r²SCAN on HSE06 geometries gives a Sc_In center in bixbyite In2O3 (#206) (charge +1, spin 1/2, on the In site with 6 O at a mean 2.19 Å, about C1 symmetry, nucleus: Sc with 6 O at 2.06 to 2.21 Å, part of the defect, 2.19 Å from the atom with the most spin) a spin density integrated over the atom's Voronoi cell of -0.012 electrons.
scalar-relativistic r²SCAN predicts that an isolated neutral V–Se atom pair (pair potential normalized to the Coulomb repulsion of the bare nuclei, lowest electronic state obtained) (remark: not checked against measurements; r2SCAN's free V atom has a configuration that isn't the lowest in CCSD(T)) has a V(r)/[Z₁Z₂e²/(4πε₀r)] at a separation of 1.5 Å of 0.00119, a V(r)/[Z₁Z₂e²/(4πε₀r)] at a separation of 1.6 Å of 0.000547, a V(r)/[Z₁Z₂e²/(4πε₀r)] at a separation of 1.8 Å of -0.000260 and a V(r)/[Z₁Z₂e²/(4πε₀r)] at a separation of 2 Å of -0.000649.
PBEsol gives Ruddlesden-Popper-type Sr2TiO4 ((001)-oriented film under -2% biaxial strain, space group I4/mmm, axes of the ideal Ruddlesden-Popper cell with a ≤ b) (remark: the same calculation in PBEsol on the r2SCAN+rVV10 structure missed its lab check) a high-frequency dielectric constant along a of 5.20, an ion-clamped dielectric constant along b of 5.20 and an ε^∞_cc of 4.80.
ωB97M-V//ωB97X-D3(BJ) predicts that the gas-phase dissociation GaCl(NMe2)2 → GaCl(NMe2) + NMe2 (remark: not checked against measurements) has a BDE at 0 K of 3.10 eV.
r2SCAN gives interstitial hydrogen diffusion in NbN (#187) (highest saddle point on the [001] migration path, H adjacent to 1 N) a d_min(H-N) of 1.10 Å, a H offset from the nearest ideal N position of 1.12 Å and a site-to-site distance d for the H jump of 2.90 Å.
r²SCAN ΔSCF on r²SCAN+rVV10 geometries predicts that an N atom (bonded to 2 H and C, and to Hf of the surface; donating 2 H bonds to F) of intact adsorbed aniline on fluorinated monoclinic HfO2(-111) with a surface F density of 18.3 × 10¹⁴ cm⁻² (0.76 nm⁻² coverage) (remark: not checked against measurements; the surface is metastable, as it has a lower form; a bond of the surface opens) has a N 1s CLS vs. N bonded to 2 H and C in gaseous benzenamine of 1.56 eV, an initial-state part of the N 1s shift (relative to N bonded to 2 H and C in gaseous aniline) of 3.00 eV and a final-state (screening) part of the N 1s shift (relative to N bonded to 2 H and C in gaseous aniline) of -1.44 eV.
B2GP-PLYP-D3(BJ)//ωB97X-D3(BJ) gives the gas-phase dissociative ionization e⁻ + MoCl4(OiPr) → MoCl3(OiPr) + Cl⁺ + 2 e⁻ (remark: not checked against measurements) a 0 K thermochemical threshold energy of 15.47 eV.
transition-state theory on r²SCAN+rVV10 predicts that the reaction B-N + NH3 → B-NH2 + H-N of one molecule with one B-N bond in amorphous sp²-bonded BN (at one 1.46 Å bond picked as typical, with the attacked B bonded to 3 N, and the leaving N to 3 B at angles of 106° and 128° to the bond) (remark: not checked against measurements; the glass is a bond-switching model; other bonds change too; the highest of 2 saddles; no tunnelling or back reaction) has a reaction rate per bond at 400 °C in equilibrium with a gas reservoir at 1 bar (log10 of the value in s⁻¹) of -11.2 and a reaction rate per bond at 900 °C in equilibrium with a gas reservoir at 1 bar (log10 of the value in s⁻¹) of -4.6.
ωB97X-D3(BJ) predicts that gaseous Mo(iPrCp)2H (name: hydridobis(isopropylcyclopentadienyl)molybdenum) has a highest Hirshfeld spin population on one isopropylcyclopentadienyl ligand of 0.09 and a spin population (Hirshfeld) of the terminal hydrogen attached to the central molybdenum of 0.00.
r²SCAN-D4//ωB97X-D3(BJ) predicts that the gas-phase DEA reaction ReOF4 + e⁻ → ReF4 + O⁻ (remark: not checked against measurements) has a 0 K thermochemical threshold energy of 5.12 eV.
r²SCAN+rVV10 predicts that wurtzite AlN with Be replacing Al at the 180° domain wall on (11-20) (wall: armchair IDB, defect charge: -1, wall area per defect: 107 Å²) (remark: not checked against measurements; uncorrected for its images' field, which can attract the wall) has a defect–domain-wall binding energy (positive = attractive) of 0.127 eV and an absolute value of the defect energy difference between the two domains of 0.000 eV.
HSE06 predicts that Pd3TlH (Pm-3m) (r2SCAN structure) has a v_F (Fermi-surface average) of 8.66 ×10⁵ m/s.
HSE06 gives Au substituting for Si at the Σ13 (510)[001] symmetric tilt grain boundary in diamond-cubic Si (in charge state 0, with 1.51 nm² of boundary area per solute atom) (remark: not checked against measurements) a ΔE_seg for the most stable segregation site, bulk Si substitutional reference (negative = attractive) of -0.90 eV.
scalar-relativistic ωB97M-V gives an isolated neutral B–Tl atom pair (pair energy minus the sum of the isolated-atom energies, lowest state found) (remark: not checked against measurements; lacks spin-orbit coupling, which matters here) a pair interaction energy at an interatomic distance of 0.8 Å of 137.4 eV, a pair interaction energy at an interatomic distance of 0.9 Å of 84.95 eV, a pair interaction energy at an interatomic distance of 1 Å of 53.80 eV, a pair interaction energy at an interatomic distance of 1.1 Å of 34.58 eV, a pair interaction energy at an interatomic distance of 1.2 Å of 22.29 eV and a pair interaction energy at an interatomic distance of 1.3 Å of 14.22 eV.
r2SCAN predicts that Ag at the bcc Mo Σ11 (332)[1-10] symmetric tilt boundary (replacing Mo at the most compressed boundary site, coverage of one solute atom per 0.93 nm²) (remark: this method missed its lab check) has a segregation energy relative to a substitutional site in bulk Mo (negative = favorable segregation) of 0.30 eV.
LAK + Landauer transport gives Al at the Σ3 (112)[1-10] symmetric tilt grain boundary in fcc Ir (substituting for Ir, 1.38 solute atoms per nm²) (remark: the same calculation in r2SCAN missed its lab check on pure metals' clean boundaries; may not be converged) a segregation-induced change in GB specific resistance of 0.082 fΩ m², a specific resistance of 0.685 fΩ m², a mean electron reflectance of 57.3 % and a Landauer conductance per unit cross-sectional area of 0.8369 ×10¹⁵ S/m².